{"compound": "VSiSb", "space_group": "P4/nmm", "system": "Nb_V, 1 out of 8", "method": "r²SCAN", "N(E) within ~0.4 eV of E_F [states/eV per atom]": 0.244}
{"compound": "NiHfSi2 (100) surface", "space_group": "P4/nmm", "system": "7.3 Å thick layer", "method": "r²SCAN", "WF [eV]": 4.34}
{"compound": "Al7Au2Y3", "space_group": "R-3m", "system": "Li_Au, doped with 16.7% lithium", "method": "MS-B86bl", "remark": "doubtful: the cell isn't fully relaxed", "N(E) within ~0.4 eV of E_F [states/eV per atom]": 0.356}
{"compound": "HgLiCsSe2", "space_group": "I-4m2", "method": "HSE12s", "hole conductivity effective mass (directional harmonic mean) [mₑ]": 0.450}
{"compound": "Pb2ScBa3O9", "space_group": "P-3m1", "system": "V_Pb[0], supercell of 30 atoms", "method": "r²SCAN", "remark": "doubtful: the cell, or its vacuum, may be too small for this result", "mean radial shift ⟨Δr⟩ of the defect's first neighbours (negative if inward) [Å]": 0.186, "maximum change in position of a host atom [Å]": 0.706}
{"compound": "AlIn3Sb4 (11-20) surface", "space_group": "P3m1", "system": "11.3 Å thick layer", "method": "rVV10", "CBM depth below vacuum [eV]": 4.03}
{"compound": "ZrCu2Te3 (001) surface", "space_group": "C2/m", "system": "21.4 Å thick layer", "method": "r²SCAN", "N(E) within ~0.2 eV of E_F [states/eV per atom]": 0.059}
{"compound": "Ga7Te10", "space_group": "R32", "system": "Pb_Te (site 1 of 5), 1 out of 20", "method": "AM05", "calculated largest gap near E_F [eV]": 0.482, "calculated energy gap between occupied and unoccupied states [eV]": 0.300}
{"compound": "Al6GaP4As3", "space_group": "R3m", "system": "V_As[0] (site 2 of 3), supercell of 42 atoms", "method": "PBEsol", "remark": "doubtful: the moment doesn't fit the electron count, so bands are partly filled on this k-mesh", "total magnetization of the cell [μB]": 0.753, "maximum spin magnetic moment on a single atom [μB]": 0.085}
{"compound": "CaSb2F12", "space_group": "C2", "system": "sheet, 2 layers", "method": "HSE06+D3(BJ)", "CBM depth below vacuum [eV]": 5.10}
{"compound": "MnI4", "space_group": "P-1", "method": "rVV10", "remark": "doubtful: the moment doesn't fit the electron count, so bands are partly filled on this k-mesh", "maximum spin magnetic moment on a single atom [μB]": 3.141}
{"compound": "Nb4VGa3", "space_group": "I4/mcm", "method": "MACE-MPA-0 (machine-learned potential)", "elastic stiffness c44 [GPa]": 63.47, "Poisson's ratio (Hill)": 0.295, "polycrystalline longitudinal sound velocity [km/s]": 5.892, "shear sound speed (polycrystalline) [km/s]": 3.179, "Θ_D (elastic) [K]": 416.6}
{"compound": "CoCu2Al4", "space_group": "Cm", "method": "EAM (force field)", "volume per atom [Å³/atom]": 14.6}
{"compound": "Al3Ni2Ru", "space_group": "P4/mmm", "method": "r²SCAN", "N(E) within ~0.2 eV of E_F [states/eV per atom]": 0.333}
{"compound": "elemental iron (Fe)", "space_group": "Fm-3m", "system": "(001) face, 6.8 Å thick layer", "method": "LDA", "N(E) within ~0.2 eV of E_F [states/eV per atom]": 1.080, "spin polarization near the Fermi level [%]": -7.52}
{"compound": "NiCu5", "space_group": "Amm2", "method": "optB88-vdW", "N(E) within ~0.4 eV of E_F [states/eV per atom]": 0.498}
{"compound": "GaCu2La2", "space_group": "C2/m", "method": "PBEsol", "remark": "doubtful: it relaxed to a cell whose proportions differ from the given one's by over 8%", "N(E) within ~0.4 eV of E_F [states/eV per atom]": 0.887}
{"compound": "InZnCsP2 (010) surface", "space_group": "C2/m", "system": "6.2 Å thick layer", "method": "PBEsol", "CBM depth below vacuum [eV]": 3.71}
{"compound": "ScNbC2", "space_group": "P63/mmc", "system": "La substituting for Sc, 1 in 8", "method": "HSE06", "substitutional energy [eV]": 2.36}
{"compound": "RbAg2FeV2O8", "space_group": "P-3", "system": "neutral Fe interstitial, 42-atom cell, from the pure elements", "method": "vdW-DF2", "remark": "not the ground state; doubtful: it includes the strain energy of another functional's geometry", "E_f [eV]": 1.74}
{"compound": "Zn2MgTe3", "space_group": "Cmc2_1", "system": "V_Zn[0] (site 1 of 2), supercell of 24 atoms", "method": "HSE06", "remark": "doubtful: a hybrid seldom loses a moment, so this one has probably kept a false state from its start", "calculated largest gap near E_F [eV]": 2.151, "calculated energy gap between occupied and unoccupied states [eV]": 0.000, "total magnetization of the cell [μB]": 0.000, "maximum spin magnetic moment on a single atom [μB]": 0.081}
{"compound": "Zn5Hf4Ca (110) surface", "space_group": "P4/mmm", "system": "4.7 Å thick layer", "method": "PBEsol", "E_surf [J m-2]": 1.61}
{"compound": "YSb4Te7", "space_group": "P-3m1", "system": "Pb substituting for Sb (3-fold site), 1 in 12", "method": "r2SCAN+D3(BJ)", "substitutional energy [eV]": -1.61}
{"compound": "ZnLi2SiS4 (100) surface", "space_group": "I-4", "system": "5.5 Å thick layer", "observed": "bulk ZnLi2SiS4 (orthorhombic): band gap = 3.9 eV", "method": "PBEsol", "calculated energy gap [eV]": 2.71}